Computed values

Ba₂O₁₆Ti₇ (R3̄) was studied in r²SCAN shifted to the HSE06 gap, where its photon energy at which the direct absorption coefficient reaches 1 μm⁻¹ equals 4.09 eV, its calculated energy difference ΔE (absorption onset minus band gap) equals 0.09 eV, its photon energy at which the direct absorption coefficient reaches 10 μm⁻¹ equals 4.26 eV, its direct optical absorption coefficient α at λ = 589 nm equals 0.00 per μm and its theoretical maximum power conversion efficiency of a 0.5 μm thick solar cell from direct absorption equals 0.0 %.
Within r²SCAN+U shifted to the HSE06 gap, As₂Fe₃O₁₆ (P1) is found to have a photon energy at which the direct absorption coefficient reaches 1 μm⁻¹ of 3.42 eV, a calculated energy difference ΔE (absorption onset minus band gap) of 0.16 eV, a photon energy at which the direct absorption coefficient reaches 10 μm⁻¹ of 3.89 eV, a direct optical absorption coefficient α at λ = 589 nm of 0.00 per μm and a theoretical maximum power conversion efficiency of a 0.5 μm thick solar cell from direct absorption of 1.5 %.
Within r²SCAN shifted to the HSE06 gap, NaBaAsO4 (P3m1) is found to have a photon energy at which the direct absorption coefficient reaches 1 μm⁻¹ of 6.17 eV, a calculated energy difference ΔE (absorption onset minus band gap) of 0.58 eV, a photon energy at which the direct absorption coefficient reaches 10 μm⁻¹ of 6.82 eV, a direct optical absorption coefficient α at λ = 589 nm of 0.00 per μm and a theoretical maximum power conversion efficiency of a 0.5 μm thick solar cell from direct absorption of 0.0 %.
Within r²SCAN+rVV10 shifted to the HSE06 gap, FeK₄P₂S₈ (P1̄) is found to have a photon energy at which the direct absorption coefficient reaches 1 μm⁻¹ of 3.66 eV, a calculated energy difference ΔE (absorption onset minus band gap) of 0.55 eV, a photon energy at which the direct absorption coefficient reaches 10 μm⁻¹ of 4.49 eV, a direct optical absorption coefficient α at λ = 589 nm of 0.00 per μm and a theoretical maximum power conversion efficiency of a 0.5 μm thick solar cell from direct absorption of 0.5 %.
Within r²SCAN+rVV10 shifted to the HSE06 gap, Cl₇K₂Mg₂Rb (I4/mmm) is found to have a photon energy at which the direct absorption coefficient reaches 1 μm⁻¹ of 6.54 eV, a calculated energy difference ΔE (absorption onset minus band gap) of 0.36 eV, a photon energy at which the direct absorption coefficient reaches 10 μm⁻¹ of 7.19 eV, a direct optical absorption coefficient α at λ = 589 nm of 0.00 per μm and a theoretical maximum power conversion efficiency of a 0.5 μm thick solar cell from direct absorption of 0.0 %.
Ra3Gd2MoO9 (P-3m1) was studied in r²SCAN shifted to the HSE06 gap, where its photon energy at which the direct absorption coefficient reaches 1 μm⁻¹ equals 3.29 eV, its calculated energy difference ΔE (absorption onset minus band gap) equals 0.17 eV, its photon energy at which the direct absorption coefficient reaches 10 μm⁻¹ equals 4.28 eV, its direct optical absorption coefficient α at λ = 589 nm equals 0.00 per μm and its theoretical maximum power conversion efficiency of a 0.5 μm thick solar cell from direct absorption equals 2.2 %.
Ca₂MoN₄Zn (Pmn2₁) was studied in r²SCAN shifted to the HSE06 gap, where its photon energy at which the direct absorption coefficient reaches 1 μm⁻¹ equals 3.46 eV, its calculated energy difference ΔE (absorption onset minus band gap) equals 0.10 eV, its photon energy at which the direct absorption coefficient reaches 10 μm⁻¹ equals 3.78 eV, its direct optical absorption coefficient α at λ = 589 nm equals 0.00 per μm and its theoretical maximum power conversion efficiency of a 0.5 μm thick solar cell from direct absorption equals 1.4 %.
Within r²SCAN+rVV10 shifted to the HSE06 gap, AgBrClNa (P6̄m2) is found to have a photon energy at which the direct absorption coefficient reaches 1 μm⁻¹ of 3.23 eV, a calculated energy difference ΔE (absorption onset minus band gap) of 0.16 eV, a photon energy at which the direct absorption coefficient reaches 10 μm⁻¹ of 4.72 eV, a direct optical absorption coefficient α at λ = 589 nm of 0.00 per μm and a theoretical maximum power conversion efficiency of a 0.5 μm thick solar cell from direct absorption of 2.4 %.